Calculated properties

Os diffusion via vacancies in TiSi2 in Fddd (on Ti's site, paired with a vacancy of Ti, axes a < b < c) was studied in r²SCAN (remark: this method missed its lab check), where its activation energy of diffusion at a fixed vacancy concentration equals 4.09 eV.
Within RPBE on r2SCAN geometries, Be diffusion via vacancies in IrO2 in P4_2/mnm (on Ir's site, paired with a vacancy of Ir) (remark: the same calculation in r2SCAN missed its lab check; a structure wasn't relaxed in its final electronic state; a lower path may be missing) is found to have an activation energy of diffusion at a fixed vacancy concentration of 3.20 eV.
Within PBEsol on r2SCAN geometries, Pt diffusion via vacancies in CoSi2 in Fm-3m (starting from Pt on Si's site and a vacancy of Si, whose lowest pair has Pt moved to Co's site) (remark: the same calculation in r2SCAN missed its lab check; a structure wasn't relaxed in its final electronic state; an upper bound) is found to have an activation energy of diffusion at a fixed vacancy concentration of 0.97 eV.
Within optB86b-vdW on r2SCAN geometries, Sc migration by the vacancy mechanism in Ta2C in P-3m1 (on Ta's site, paired with a vacancy of Ta) (remark: the same calculation in r2SCAN missed its lab check) is found to have an activation energy of diffusion at a fixed vacancy concentration of 2.96 eV.
Within r²SCAN, Nb migration by the vacancy mechanism in TiAl3 in I4/mmm (starting from Nb on Al's site and a vacancy of Al, whose lowest pair has Nb moved to Ti's site) (remark: this method missed its lab check) is found to have an activation energy of diffusion at a fixed vacancy concentration of 1.11 eV.
Rh diffusion via vacancies in WC in P-6m2 (on W's site, paired with a vacancy of W) was studied in r²SCAN (remark: this method missed its lab check), where its activation energy of diffusion at a fixed vacancy concentration equals 3.32 eV.
V migration by the vacancy mechanism in ZrSi2 in Cmcm (on Zr's site, paired with a vacancy of Zr, axes c < a < b) was studied in r²SCAN (remark: this method missed its lab check; an upper bound), where its activation energy of diffusion at a fixed vacancy concentration equals 4.15 eV.
Within r²SCAN, Au diffusion via vacancies in RuSi in Pm-3m (on Si's site, paired with a vacancy of Si) (remark: this method missed its lab check; may not be converged with the cell's size) is found to have an activation energy of diffusion at a fixed vacancy concentration of 2.38 eV.
Within r²SCAN, Fe diffusion via vacancies in Al2Au in Fm-3m (on Al's site, paired with a vacancy of Al) (remark: this method missed its lab check; a lower path may be missing) is found to have an activation energy of diffusion at a fixed vacancy concentration of 0.95 eV.
K diffusion via vacancies in Pd2Si in P-62m (on Pd's site, paired with a vacancy of Pd) was studied in r²SCAN (remark: this method missed its lab check), where its activation energy of diffusion at a fixed vacancy concentration equals 0.74 eV.
Na diffusion via vacancies in Al3Ru2 in I4/mmm (on Ru's site, paired with a vacancy of Ru) was studied in PBEsol on r2SCAN geometries (remark: the same calculation in r2SCAN missed its lab check; an upper bound), where its activation energy of diffusion at a fixed vacancy concentration equals 2.63 eV.
Nb diffusion via vacancies in HfN in Fm-3m (on Hf's site, paired with a vacancy of Hf) was studied in optB86b-vdW on r2SCAN geometries (remark: the same calculation in r2SCAN missed its lab check), where its activation energy of diffusion at a fixed vacancy concentration equals 4.56 eV.
Within optB86b-vdW on r2SCAN geometries, Ga diffusion via vacancies in AlRh in Pm-3m (on Rh's site, paired with a vacancy of Rh) (remark: the same calculation in r2SCAN missed its lab check; an upper bound) is found to have an activation energy of diffusion at a fixed vacancy concentration of 3.05 eV.
Ag diffusion via vacancies in AlIr in Pm-3m (on Ir's site, paired with a vacancy of Ir) was studied in PBEsol on r2SCAN geometries (remark: the same calculation in r2SCAN missed its lab check; an upper bound), where its activation energy of diffusion at a fixed vacancy concentration equals 4.64 eV.
Within optB86b-vdW on r2SCAN geometries, Ge migration by the vacancy mechanism in NbB2 in P6/mmm (on Nb's site, paired with a vacancy of Nb) (remark: the same calculation in r2SCAN missed its lab check; an upper bound) is found to have an activation energy of diffusion at a fixed vacancy concentration of 4.26 eV.
Within RPBE on r2SCAN geometries, Ge diffusion via vacancies in Mo3Si in Pm-3n (on Mo's site, paired with a vacancy of Mo) (remark: the same calculation in r2SCAN missed its lab check; an upper bound) is found to have an activation energy of diffusion at a fixed vacancy concentration of 1.51 eV.